Computed values

1. symmetric Σ59 [11-2] (7-13) tilt grain boundary of fcc-Au: DFT (PBEsol) (remark: the same calculation in r2SCAN missed its lab check; a lower structure may exist) grain boundary energy 0.593 J/m^2
2. Σ5 (001) twist grain boundary in bcc Nb: RPBE (remark: the same calculation in r2SCAN missed its lab check) grain boundary energy 1.259 J/m^2
3. asymmetric [111] tilt grain boundary in fcc Rh with misorientation angle 38.2° and boundary planes (0 1 -1)/(-5 8 -3): DFT (PBEsol) (remark: not checked against measurements) grain boundary energy 1.76 J/m^2
4. fcc Al Σ33(225)/[1-10] symmetric tilt boundary: RPBE (remark: the same calculation in r2SCAN missed its lab check; a lower structure may exist; may depend on the cell's size) grain boundary energy 0.322 J/m^2
5. the asymmetric 51.7° grain boundary (6 -8 5)/(2 0 -1) (Σ25) in fluorite CoSi2: r2SCAN meta-GGA (remark: not checked against measurements; may depend on the cell's size) grain boundary energy 1.31 J/m^2
6. Σ65 (970)[001] symmetric tilt grain boundary in bcc Mo: DFT (PBEsol) (remark: the same calculation in r2SCAN missed its lab check) grain boundary energy 1.490 J/m^2
7. 37° (-4 -3 5)/(-1 0 1) asymmetric grain boundary in θ-CuAl2: RPBE (remark: not checked against measurements; a lower structure may exist) grain boundary energy 0.33 J/m^2
8. Σ19 (331)[1-10] symmetric tilt grain boundary in diamond-cubic Si: r2SCAN meta-GGA (remark: not checked against measurements) grain boundary energy 0.342 J/m^2, V_exc/A 0.04 angstrom
9. Os2Al3-type Ru2Al3 50° (1 2 -5)/(-1 1 -4) asymmetric GB: r2SCAN meta-GGA (remark: not checked against measurements) grain boundary energy 1.82 J/m^2
10. (30-32)[1-210] symmetric tilt grain boundary in AlB2-type TiB2: r2SCAN meta-GGA (remark: not checked against measurements) grain boundary energy 2.737 J/m^2, V_exc/A 0.02 angstrom
11. asymmetric 27.8° grain boundary (2 -8 7)/(-10 4 1) (Σ13) in CsCl-type RuAl: RPBE (remark: not checked against measurements; a lower structure may exist) grain boundary energy 1.58 J/m^2
12. [1-210] symmetric tilt grain boundary with (10-16) boundary plane in hcp Re: RPBE (remark: the same calculation in r2SCAN missed its lab check; may depend on the cell's size) grain boundary energy 1.533 J/m^2